| crystal | system | method | remark | nuclear quadrupole coupling constant C_Q of ⁷¹Ga [MHz] |
|---|---|---|---|---|
| amorphous InGaZnO4 of low density (4.75 g/cm³) | Ga atom (bonded to 4 O; 3.80 Å from the defect) at an O vacancy (charge +2; the missing O was bonded to 1 In, 1 Ga and 1 Zn; nearest metals Zn at 2.0 Å, In at 2.3 Å, Ga at 2.9 Å, Zn at 3.2 Å and Ga at 3.3 Å) | HSE06 on r2SCAN geometries | such values missed their lab check; a learned potential made the glass | -15.9 |